Computed values

At the r2SCAN-D4/SMD//B3LYP-D4 level, Si–Ge bond cleavage in Si(GeH3)2(OH)-GeH3 (a cluster model of SiGe) by HF in aqueous solution (plus 3 explicit H2O, etchant conc. 1 M, proceeding associatively) (remark: this method missed its lab check) shows a Gibbs energy of the reactant complex relative to the separated reactants (25 °C) of 17.1 kJ/mol, a Gibbs energy of the first intermediate relative to the separated reactants (adduct, 25 °C) of 51.2 kJ/mol, a Gibbs energy of the second transition state relative to the separated reactants (Si-Ge breaks, 25 °C) of 73.6 kJ/mol, a Gibbs energy of the second intermediate relative to the separated reactants (with the bond broken and a new group on the center, 25 °C) of 60.0 kJ/mol and a Gibbs energy of the product complex relative to the separated reactants (25 °C) of -64.5 kJ/mol.

According to HSE06, interstitial carbon near the 4H-SiC(11-20)/SiO2 interface (6.4 Å into the 4H-SiC from interface 1, bonded to 1 C + 2 Si at charge +2, bonded to 1 C + 3 Si at charge -2) (remark: one site in one model; this method missed its lab check) has an isotropic C-13 hyperfine coupling of the atom with the most spin (charge state +1) of 23.2 MHz.

At the transition-state theory on optB88-vdW//r2SCAN+rVV10 level, the reaction O-[C3H9Si]* + Ru(EtCp)2 → O-Ru(EtCp)* + [C3H9Si]EtCp (Ru(EtCp)2 = bis(ethylcyclopentadienyl)ruthenium) at a full inhibitor layer of (dimethylamino)trimethylsilane (bound by SiMe3(NMe2) + H* → SiC3H9* + C2H7N; 3.9 per nm²) on amorphous Ta2O5 with 4.7×10¹⁴ OH/cm² (1.27 nm² supercell, gas pressure 10 Pa) (remark: not checked against measurements; crowded by its periodic images; from a constrained structure, not a true saddle; one patch of a glass that a learned potential made; the slab has a lower form; with estimated vibrations) shows a Arrhenius activation energy of the reaction from the adsorbed state (250 °C) of 6.63 eV and a log10 of the rate constant of the reaction from the adsorbed state in s⁻¹ (250 °C) of -51.8.

At the optB88-vdW//r2SCAN+rVV10 level, the reaction O-H* + MoO2Cl2 → O-MoO2Cl* + HCl at a full inhibitor layer of 1-octanethiol (bound by OctSH + OH* → C8H17S* + H2O; 4.5 per nm²) on amorphous Al2O3 with 7.2×10¹⁴ OH/cm² (supercell area of 1.11 nm²) (remark: not checked against measurements; one patch of a glass that a learned potential made; the separated products may be too high; the slab has a lower form) shows a reaction energy (from the separated reactants to the separated products) of 0.79 eV.

At the r2SCAN+rVV10 level, Ir_2/CH3–Si(111) (one CH3 on each top-layer Si atom) (lowest total energy among the structures sampled, no cluster-surface reaction) (remark: this method missed its lab check; rests on an intact structure that is metastable against reacting with the surface) shows an energy per atom relative to the bulk metal of 5.09 eV and a binding energy per atom against free atoms (positive if bound) of 2.49 eV.

According to rev-vdW-DF2, CCCCC(a) → CCCC(a) + C(a) on the molybdenum (110) surface (remark: not checked against measurements) has a reaction energy (each species adsorbed separately) of -0.69 eV.

At the PBEsol on HSE06 geometries level, the (v(C)–O(C)) defect complex in 4H-silicon carbide in P63mc (4H polytype, charge +1, spin 1/2, on the hexagonal site of C and the quasi-cubic site of C, about Cs symmetry, nucleus: Si with 4 C at 1.88 to 1.93 Å, 3.12 Å from the atom with the most spin, mean of 2 alike) shows a net spin on the atom (in its Voronoi cell) of 0.006 electrons.

At the r2SCAN level, Sn(Zr) in zirconia in Pca21 (remark: this charge state isn't settled) shows a distance from the Sn atom to its nearest neighbour, O (charge +2) of 1.98 Å, a displacement of the Sn atom from the lattice site (charge +2) of 0.32 Å, a distance from the Sn atom to its nearest neighbour, O (charge +1) of 2.06 Å and a displacement of the Sn atom from the lattice site (charge +1) of 0.14 Å.